Calculated properties

| Formula | Case | Functional | Remark | Result |
|---|---|---|---|---|
| amorphous InGaZnO₄ | O atom (bonded to 1 In, 1 Ga and 2 Zn; 3.26 Å from the defect) at an O vacancy holding one H (charge -1; as H on metal; the missing O was bonded to 2 Ga and 2 Zn; nearest metals Zn at 2.0 Å, Ga at 2.0 Å, Zn at 2.0 Å, Ga at 2.4 Å and Zn at 3.3 Å) | r²SCAN | such values missed their lab check; a learned potential made the glass; metals trap two of the electrons, and in HSE06 such forms are almost never as stable as charge +1 | ¹⁷O quadrupolar coupling constant C_Q -2.22 MHz; electric-field-gradient (EFG) asymmetry η 0.61 |
| SiO₂(101) (α-cristobalite, single SiOH: 4.9 nm⁻²) | In atom (in Cl3HHfInO2; bonded to 2 O, and to 2 O of the surface) of the adsorbed product of the step In-O-H* + HfCl4 → In-O-HfCl3* + HCl (earlier: InMe3 binds at O-H and loses Me as CH4, then H2O replaces the grafted group's Me with OH, releasing CH4 (twice)), at a coverage of 0.61/nm² | PBEsol ΔSCF on r²SCAN+rVV10 geometries | not checked against measurements; the product may have lower forms | In 3d5/2 binding energy shift relative to In bonded to 3 C in gas-phase trimethylindium 0.87 eV |
| M-phase (P21/c) HfO₂ (100) film with 3 layers of metal ions and vacuum on both sides | clean surface | r²SCAN+rVV10 | not checked against measurements; it may have no barrier to the lower form; only metastable | mean nearest-neighbor cation–anion distance in cation layer 1 from the face with higher E_vac 2.077 angstrom; mean nearest-neighbor cation–anion distance in cation layer 2 from the face with higher E_vac 2.122 angstrom; mean nearest-neighbor cation–anion distance in cation layer 3 from the face with higher E_vac 2.016 angstrom |
| Si at the Σ11 (332)[1-10] symmetric tilt grain boundary in bcc Mo | most stable interstitial site, one solute atom per 0.93 nm² | r²SCAN | this method missed its lab check | segregation energy ΔE_seg from a bulk Mo substitutional site (negative if bound) -0.01 eV |